First-principles data

Compound & Symmetry & Theory & Result \\
\hline
Ba$_3$Zn$_2$As$_2$P$_2$ & C2/m, #12 & r²SCAN+rVV10 & 46 component of the elastic stiffness tensor in Voigt notation 6.9 GPa \\
SrAuGa$_3$ & Cmcm, #63 & r²SCAN & 44 component of the elastic stiffness tensor in Voigt notation 32.9 GPa; 55 component of the elastic stiffness tensor in Voigt notation 45.3 GPa; 66 component of the elastic stiffness tensor in Voigt notation 39.3 GPa \\
SrLaAuTe$_3$ & Cmcm, #63 & r²SCAN+rVV10 & 44 component of the elastic stiffness tensor in Voigt notation 1.3 GPa; 55 component of the elastic stiffness tensor in Voigt notation 21.1 GPa; 66 component of the elastic stiffness tensor in Voigt notation 24.2 GPa \\
molybdenum triboride & R$\bar{3}$m, #166 & r²SCAN & 11 component of the elastic stiffness tensor in Voigt notation 626 GPa; 12 component of the elastic stiffness tensor in Voigt notation 101 GPa; 13 component of the elastic stiffness tensor in Voigt notation 162 GPa; 33 component of the elastic stiffness tensor in Voigt notation 433 GPa; 44 component of the elastic stiffness tensor in Voigt notation 256 GPa; 14 component of the elastic stiffness tensor in Voigt notation 10.5 GPa \\